First-principles data

| formula | system | method | remark | result |
|---|---|---|---|---|
| bare amorphous HfO2 | surface Hf atom (bonded to 5 O, and to O of the adsorbate; 1.7 Å below the adsorbate-free surface's top heavy atom) beside reacted acetic acid (split into C2H3O2 (on Hf) and H (on O)), coverage 0.84 per nm² | HSE06 ΔSCF on r2SCAN+rVV10 geometries | its lab check passed, but had no case like this; one small patch, and a learned potential made the glass; other products may be lower; less sure for a transition metal in a compound | Hf 4f7/2 binding energy shift relative to the substrate peak 0.27 eV |
| monoclinic ZrO$_2$(001) hydroxylated to 7.5 bridged OH groups/nm² | Hf atom (in C8H26HfN4; bonded to 4 N, and to 2 O of the surface) of reacted Hf(NMe2)4 (turned into C8H26HfN4 (with H2 from the slab, on O)), coverage 0.93 × 10¹⁴ cm⁻² | HSE06 ΔSCF on r2SCAN+rVV10 geometries | not checked against measurements; other products may be lower; less sure for a transition metal in a compound | BE(Hf 4f7/2) − BE(Hf 4f7/2, Hf bonded to 4 N in gaseous Hf(NMe2)4) 0.72 eV |
| hydroxylated α-Al2O3(0001), with 15.3 bridging OH per nm² | Hf atom (in a molecule with no bond to the surface; bonded to 4 N) of intact adsorbed Hf(NEt2)4, coverage 0.73 per nm² | HSE06 ΔSCF on r2SCAN+rVV10 geometries | not checked against measurements; less sure for a transition metal in a compound | core-level Hf 4f7/2 binding-energy shift (relative to Hf bonded to 4 N in gaseous Hf(NEt2)4) -0.48 eV |